We ran GGA-PBEsol on GdSr2O4 (Pbam) and found that its magnetic moment is 0.86 Bohr magnetons per atom.
When Cu3Ag (R-3m) is calculated with EAM (force field), the V/N is 13.4 Å³ per atom.
We ran r²SCAN on neutral antisite As on the Al sublattice (site 1 of 3) in Al3Ga4As6Sb (Cm) (supercell size: 56 atoms) and found that its net spin magnetic moment per cell is 0.063 μ_B and its maximum spin magnetic moment on a single atom is 0.009 μ_B.
We ran r2SCAN+SOC on Rh4ThB4 (P4_2/nmc) and found that its D(E) averaged from about 0.4 eV below to about 0.4 eV above EF is 0.389 states/eV per atom.
We ran optPBE-vdW on an As-on-Te substitution (next to 3 Ba, 2 Ca and 1 Sr) in CaSrBa2Te4 (P2/m) (12.5% As-doped) and found that its net spin magnetic moment per cell is 0.949 μ_B and its maximum spin magnetic moment on a single atom is 0.272 μ_B.
When Co substituting for Cu (next to 6 Cu, 3 Ni and 3 Pt) in PtNi2Cu4 (R3m) (25% Co) is calculated with rev-vdW-DF2, the D(E) averaged from about 0.4 eV below to about 0.4 eV above EF is 0.885 states/eV per atom, the near-EF spin polarization is -32.04 %, the net spin magnetic moment per cell is 2.175 μ_B and the maximum spin magnetic moment on a single atom is 1.712 μ_B.
When a neutral H interstitial in YPt9Ga2 (P4/mmm) (24-atom cell, from the pure elements) is calculated with HSE (remark: doubtful: it includes the strain energy of another functional's geometry), the E_form is 0.00 eV.
We ran r²SCAN on Pd4Ni2Si5Ge3 (Cm) (remark: doubtful: the cells may differ in a second way, such as a distortion that only some of them made, so their differences needn't come from the stated change) and found that its enthalpy of mixing ΔH_mix from the R-3m end members Pd2NiGe4 and Pd2NiSi4 is 16.92 meV per atom.